Relaxed structures from a DFT study of WC (P-6m2); WC-type structure, under a constant hydrostatic pressure of 8 GPa, in tension along [2-1-10]

They can include metastable forms, forms that only their symmetry keeps from distorting, and reference structures, such as a clean host or a free molecule. Many lattices were held, and may come from another functional.

The crystal (WC), relaxed in r2SCAN with its tensile strain held at 1% and its other strains free, under a hydrostatic pressure of 8 GPa:
{"group": "Amm2", "cell": {"a": 2.817, "b": 2.921, "c": 4.993}, "sites": [["C", "2b", 0.5, 0, 0.6662], ["W", "2a", 0, 0, 0.0004]]}

The crystal (WC), relaxed in r2SCAN with its tensile strain held at 2.5% and its other strains free, under a hydrostatic pressure of 8 GPa:
{"group": "Amm2", "cell": {"a": 2.812, "b": 2.964, "c": 4.969}, "sites": [["C", "2b", 0.5, 0, 0.6656], ["W", "2a", 0, 0, 0.0011]]}

The crystal (WC), relaxed in r2SCAN with its tensile strain held at 5% and its other strains free, under a hydrostatic pressure of 8 GPa:
{"group": "Amm2", "cell": {"a": 2.803, "b": 3.036, "c": 4.93}, "sites": [["C", "2b", 0.5, 0, 0.6646], ["W", "2a", 0, 0, 0.002]]}

The crystal (WC), relaxed in r2SCAN with its tensile strain held at 7.5% and its other strains free, under a hydrostatic pressure of 8 GPa:
{"group": "Amm2", "cell": {"a": 2.794, "b": 3.109, "c": 4.893}, "sites": [["C", "2b", 0.5, 0, 0.6639], ["W", "2a", 0, 0, 0.0028]]}

The crystal (WC), relaxed in r2SCAN with its tensile strain held at 10% and its other strains free, under a hydrostatic pressure of 8 GPa:
{"group": "Amm2", "cell": {"a": 2.786, "b": 3.181, "c": 4.858}, "sites": [["C", "2b", 0.5, 0, 0.6633], ["W", "2a", 0, 0, 0.0034]]}

The crystal (WC), relaxed in r2SCAN with its tensile strain held at 12.5% and its other strains free, under a hydrostatic pressure of 8 GPa:
{"group": "Amm2", "cell": {"a": 2.777, "b": 3.253, "c": 4.817}, "sites": [["C", "2b", 0.5, 0, 0.3377], ["W", "2a", 0, 0, 0.9956]]}

The crystal (WC), relaxed in r2SCAN with its tensile strain held at 15% and its other strains free, under a hydrostatic pressure of 8 GPa:
{"group": "Amm2", "cell": {"a": 2.769, "b": 3.326, "c": 4.77}, "sites": [["C", "2b", 0.5, 0, 0.6612], ["W", "2a", 0, 0, 0.0055]]}

The crystal (WC), relaxed in r2SCAN with its tensile strain held at 17.5% and its other strains free, under a hydrostatic pressure of 8 GPa:
{"group": "Amm2", "cell": {"a": 2.762, "b": 3.398, "c": 4.727}, "sites": [["C", "2b", 0.5, 0, 0.6603], ["W", "2a", 0, 0, 0.0064]]}

The crystal (WC), relaxed in r2SCAN with its tensile strain held at 20% and its other strains free, under a hydrostatic pressure of 8 GPa:
{"group": "Amm2", "cell": {"a": 2.756, "b": 3.47, "c": 4.681}, "sites": [["C", "2b", 0.5, 0, 0.6593], ["W", "2a", 0, 0, 0.0074]]}

The crystal (WC), relaxed in r2SCAN with its tensile strain held at 27.5% and its other strains free, under a hydrostatic pressure of 8 GPa:
{"group": "Amm2", "cell": {"a": 2.733, "b": 3.687, "c": 4.476}, "sites": [["C", "2b", 0.5, 0, 0.6523], ["W", "2a", 0, 0, 0.0143]]}

The crystal (WC), relaxed in r2SCAN with its tensile strain held at 22.5% and its other strains free, under a hydrostatic pressure of 8 GPa:
{"group": "Amm2", "cell": {"a": 2.749, "b": 3.542, "c": 4.619}, "sites": [["C", "2b", 0.5, 0, 0.3427], ["W", "2a", 0, 0, 0.9907]]}

The crystal (WC), relaxed in r2SCAN with its tensile strain held at 25% and its other strains free, under a hydrostatic pressure of 8 GPa:
{"group": "Amm2", "cell": {"a": 2.74, "b": 3.615, "c": 4.549}, "sites": [["C", "2b", 0.5, 0, 0.6549], ["W", "2a", 0, 0, 0.0118]]}

The crystal (WC), relaxed in r2SCAN with its tensile strain held at 30% and its other strains free, under a hydrostatic pressure of 8 GPa:
{"group": "Amm2", "cell": {"a": 2.722, "b": 3.759, "c": 4.322}, "sites": [["C", "2b", 0.5, 0, 0.6439], ["W", "2a", 0, 0, 0.0228]]}

The crystal (WC), relaxed in PBEsol with its tensile strain held at 1% and its other strains free, under a hydrostatic pressure of 8 GPa:
{"group": "Amm2", "cell": {"a": 2.809, "b": 2.908, "c": 4.972}, "sites": [["C", "2b", 0.5, 0, 0.3339], ["W", "2a", 0, 0, 0.9995]]}

The crystal (WC), relaxed in PBEsol with its tensile strain held at 2.5% and its other strains free, under a hydrostatic pressure of 8 GPa:
{"group": "Amm2", "cell": {"a": 2.804, "b": 2.952, "c": 4.947}, "sites": [["C", "2b", 0.5, 0, 0.6654], ["W", "2a", 0, 0, 0.0013]]}

The crystal (WC), relaxed in PBEsol with its tensile strain held at 5% and its other strains free, under a hydrostatic pressure of 8 GPa:
{"group": "Amm2", "cell": {"a": 2.794, "b": 3.024, "c": 4.908}, "sites": [["C", "2b", 0.5, 0, 0.6643], ["W", "2a", 0, 0, 0.0024]]}

The crystal (WC), relaxed in PBEsol with its tensile strain held at 7.5% and its other strains free, under a hydrostatic pressure of 8 GPa:
{"group": "Amm2", "cell": {"a": 2.785, "b": 3.096, "c": 4.866}, "sites": [["C", "2b", 0.5, 0, 0.6633], ["W", "2a", 0, 0, 0.0033]]}

The crystal (WC), relaxed in PBEsol with its tensile strain held at 10% and its other strains free, under a hydrostatic pressure of 8 GPa:
{"group": "Amm2", "cell": {"a": 2.776, "b": 3.168, "c": 4.831}, "sites": [["C", "2b", 0.5, 0, 0.6624], ["W", "2a", 0, 0, 0.0042]]}

The crystal (WC), relaxed in PBEsol with its tensile strain held at 12.5% and its other strains free, under a hydrostatic pressure of 8 GPa:
{"group": "Amm2", "cell": {"a": 2.767, "b": 3.24, "c": 4.789}, "sites": [["C", "2b", 0.5, 0, 0.6613], ["W", "2a", 0, 0, 0.0054]]}

The crystal (WC), relaxed in PBEsol with its tensile strain held at 15% and its other strains free, under a hydrostatic pressure of 8 GPa:
{"group": "Amm2", "cell": {"a": 2.758, "b": 3.312, "c": 4.743}, "sites": [["C", "2b", 0.5, 0, 0.6601], ["W", "2a", 0, 0, 0.0065]]}

The crystal (WC), relaxed in PBEsol with its tensile strain held at 17.5% and its other strains free, under a hydrostatic pressure of 8 GPa:
{"group": "Amm2", "cell": {"a": 2.75, "b": 3.384, "c": 4.697}, "sites": [["C", "2b", 0.5, 0, 0.3411], ["W", "2a", 0, 0, 0.9922]]}

The crystal (WC), relaxed in PBEsol with its tensile strain held at 20% and its other strains free, under a hydrostatic pressure of 8 GPa:
{"group": "Amm2", "cell": {"a": 2.743, "b": 3.456, "c": 4.644}, "sites": [["C", "2b", 0.5, 0, 0.6574], ["W", "2a", 0, 0, 0.0092]]}

The crystal (WC), relaxed in PBEsol with its tensile strain held at 25% and its other strains free, under a hydrostatic pressure of 8 GPa:
{"group": "Amm2", "cell": {"a": 2.727, "b": 3.6, "c": 4.508}, "sites": [["C", "2b", 0.5, 0, 0.6527], ["W", "2a", 0, 0, 0.0139]]}

The crystal (WC), relaxed in PBEsol with its tensile strain held at 27.5% and its other strains free, under a hydrostatic pressure of 8 GPa:
{"group": "Amm2", "cell": {"a": 2.716, "b": 3.672, "c": 4.393}, "sites": [["C", "2b", 0.5, 0, 0.647], ["W", "2a", 0, 0, 0.0196]]}

The crystal (WC), relaxed in PBEsol with its tensile strain held at 22.5% and its other strains free, under a hydrostatic pressure of 8 GPa:
{"group": "Amm2", "cell": {"a": 2.734, "b": 3.528, "c": 4.576}, "sites": [["C", "2b", 0.5, 0, 0.655], ["W", "2a", 0, 0, 0.0117]]}

The crystal (WC), relaxed in RPBE with its tensile strain held at 1% and its other strains free, under a hydrostatic pressure of 8 GPa:
{"group": "Amm2", "cell": {"a": 2.837, "b": 2.941, "c": 5.027}, "sites": [["C", "2b", 0.5, 0, 0.6662], ["W", "2a", 0, 0, 0.0005]]}

The crystal (WC), relaxed in RPBE with its tensile strain held at 2.5% and its other strains free, under a hydrostatic pressure of 8 GPa:
{"group": "Amm2", "cell": {"a": 2.832, "b": 2.984, "c": 5.003}, "sites": [["C", "2b", 0.5, 0, 0.6655], ["W", "2a", 0, 0, 0.0012]]}

The crystal (WC), relaxed in RPBE with its tensile strain held at 5% and its other strains free, under a hydrostatic pressure of 8 GPa:
{"group": "Amm2", "cell": {"a": 2.822, "b": 3.057, "c": 4.964}, "sites": [["C", "2b", 0.5, 0, 0.6645], ["W", "2a", 0, 0, 0.0022]]}

The crystal (WC), relaxed in RPBE with its tensile strain held at 7.5% and its other strains free, under a hydrostatic pressure of 8 GPa:
{"group": "Amm2", "cell": {"a": 2.814, "b": 3.13, "c": 4.926}, "sites": [["C", "2b", 0.5, 0, 0.6637], ["W", "2a", 0, 0, 0.003]]}

The crystal (WC), relaxed in RPBE with its tensile strain held at 10% and its other strains free, under a hydrostatic pressure of 8 GPa:
{"group": "Amm2", "cell": {"a": 2.805, "b": 3.203, "c": 4.89}, "sites": [["C", "2b", 0.5, 0, 0.663], ["W", "2a", 0, 0, 0.0037]]}

The crystal (WC), relaxed in RPBE with its tensile strain held at 12.5% and its other strains free, under a hydrostatic pressure of 8 GPa:
{"group": "Amm2", "cell": {"a": 2.797, "b": 3.276, "c": 4.849}, "sites": [["C", "2b", 0.5, 0, 0.338], ["W", "2a", 0, 0, 0.9953]]}

The crystal (WC), relaxed in RPBE with its tensile strain held at 15% and its other strains free, under a hydrostatic pressure of 8 GPa:
{"group": "Amm2", "cell": {"a": 2.788, "b": 3.348, "c": 4.802}, "sites": [["C", "2b", 0.5, 0, 0.6609], ["W", "2a", 0, 0, 0.0058]]}

The crystal (WC), relaxed in RPBE with its tensile strain held at 17.5% and its other strains free, under a hydrostatic pressure of 8 GPa:
{"group": "Amm2", "cell": {"a": 2.781, "b": 3.421, "c": 4.758}, "sites": [["C", "2b", 0.5, 0, 0.6598], ["W", "2a", 0, 0, 0.0068]]}

The crystal (WC), relaxed in RPBE with its tensile strain held at 20% and its other strains free, under a hydrostatic pressure of 8 GPa:
{"group": "Amm2", "cell": {"a": 2.775, "b": 3.494, "c": 4.71}, "sites": [["C", "2b", 0.5, 0, 0.6587], ["W", "2a", 0, 0, 0.008]]}

The crystal (WC), relaxed in RPBE with its tensile strain held at 27.5% and its other strains free, under a hydrostatic pressure of 8 GPa:
{"group": "Amm2", "cell": {"a": 2.751, "b": 3.712, "c": 4.486}, "sites": [["C", "2b", 0.5, 0, 0.6504], ["W", "2a", 0, 0, 0.0163]]}

The crystal (WC), relaxed in RPBE with its tensile strain held at 22.5% and its other strains free, under a hydrostatic pressure of 8 GPa:
{"group": "Amm2", "cell": {"a": 2.767, "b": 3.567, "c": 4.647}, "sites": [["C", "2b", 0.5, 0, 0.6567], ["W", "2a", 0, 0, 0.01]]}

The crystal (WC), relaxed in RPBE with its tensile strain held at 26.25% and its other strains free, under a hydrostatic pressure of 8 GPa:
{"group": "Amm2", "cell": {"a": 2.757, "b": 3.676, "c": 4.546}, "sites": [["C", "2b", 0.5, 0, 0.3466], ["W", "2a", 0, 0, 0.9868]]}

The crystal (WC), relaxed in RPBE with its tensile strain held at 25% and its other strains free, under a hydrostatic pressure of 8 GPa:
{"group": "Amm2", "cell": {"a": 2.759, "b": 3.64, "c": 4.576}, "sites": [["C", "2b", 0.5, 0, 0.3458], ["W", "2a", 0, 0, 0.9875]]}
